Computed values

- amorphous phase of In-Ga-Zn-O with 1:4:1 cation stoichiometry, H atom (of a hydroxyl; nearest O at 0.967 and 2.57 Å; its O has Ga at 1.93 Å (which has 5 O), In at 2.30 Å (6 O)) at interstitial H (charge +1; as a hydroxyl; nearest metals Ga at 2.4 Å, In at 2.8 Å, Ga at 2.8 Å, Ga at 3.0 Å and In at 3.1 Å): r2SCAN (remark: such values missed their lab check, which had only other elements; a learned potential made the glass) ²H NMR quadrupolar coupling parameter C_Q 0.300 MHz, asymmetry parameter η of the electric field gradient tensor 0.07
- amorphous In-Zn oxide (In:Zn = 1:2), H atom (neighbours Zn at 1.66 Å (which has 4 O), In at 1.84 Å (4 O); nearest O at 2.56 and 2.67 Å) at an O vacancy holding two H (charge 0; as two H on metals; the missing O was bonded to 2 In and 1 Zn; nearest metals Zn at 1.8 Å, In at 1.9 Å, In at 2.4 Å, In at 3.1 Å and Zn at 3.6 Å): r2SCAN (remark: such values missed their lab check, which had only other elements; a learned potential made the glass) ²H NMR quadrupolar coupling parameter C_Q 0.051 MHz, asymmetry parameter η of the electric field gradient tensor 0.63
- In-Ga-O in the amorphous phase (In:Ga at. ratio 3:1), H atom (of a hydroxyl; nearest O at 1.015 and 1.54 Å; its O has Ga at 1.95 Å (which has 3 O), In at 2.16 Å (5 O)) at interstitial H (charge -1; as a hydroxyl; nearest metals Ga at 2.3 Å, In at 2.4 Å, Ga at 2.6 Å, In at 2.6 Å and In at 3.4 Å): HSE06 on r2SCAN geometries (remark: such values missed their lab check, which had only other elements; a learned potential made the glass; it may ionize in a larger cell; metals trap two of the electrons, and in HSE06 such forms are almost never as stable as charge +1) ²H NMR quadrupolar coupling parameter C_Q 0.157 MHz, asymmetry parameter η of the electric field gradient tensor 0.15
- amorphous phase of In-Ga-Zn-O with 5:1:3 cation stoichiometry, H atom (of a hydroxyl; nearest O at 1.102 and 1.32 Å; its O has Ga at 1.91 Å (which has 5 O), Zn at 2.00 Å (4 O), Zn at 2.10 Å (5 O)) at interstitial H (charge -1; as a hydroxyl; nearest metals Ga at 2.3 Å, Zn at 2.4 Å, In at 2.7 Å, Zn at 2.8 Å and In at 2.9 Å): HSE06 on r2SCAN geometries (remark: such values missed their lab check, which had only other elements; a learned potential made the glass; it may ionize in a larger cell; metals trap two of the electrons, and in HSE06 such forms are almost never as stable as charge +1; includes a lasting rearrangement of the glass) ²H NMR quadrupolar coupling parameter C_Q 0.056 MHz, asymmetry parameter η of the electric field gradient tensor 0.20
- In-Ga-O in the amorphous phase (In:Ga at. ratio 2:1), H atom (neighbours Ga at 1.72 Å (which has 4 O), In at 2.01 Å (4 O); nearest O at 2.48 and 2.56 Å) at an O vacancy with one H 4.4 Å away (charge +1; as H on metal; the missing O was bonded to 1 In and 2 Ga; the metals nearest to the vacant site are Ga at 2.1 Å, Ga at 2.5 Å, In at 2.7 Å, In at 3.1 Å and Ga at 3.2 Å): r2SCAN (remark: such values missed their lab check, which had only other elements; a learned potential made the glass) ²H NMR quadrupolar coupling parameter C_Q 0.058 MHz, asymmetry parameter η of the electric field gradient tensor 0.17
- amorphous phase of In-Ga-Zn-O with 5:1:6 cation stoichiometry, H atom (of a hydroxyl; nearest O at 0.976 and 1.74 Å; its O has Zn at 1.94 Å (which has 4 O), Zn at 1.95 Å (3 O)) at interstitial H (charge -1; as a hydroxyl; nearest metals Zn at 2.5 Å, Zn at 2.6 Å, Ga at 2.6 Å, Zn at 2.7 Å and Zn at 3.0 Å): LAK on r2SCAN geometries (remark: such values missed their lab check, which had only other elements; a learned potential made the glass; it may ionize in a larger cell; metals trap two of the electrons, and in HSE06 such forms are almost never as stable as charge +1; includes a lasting rearrangement of the glass) ²H NMR quadrupolar coupling parameter C_Q 0.250 MHz, asymmetry parameter η of the electric field gradient tensor 0.03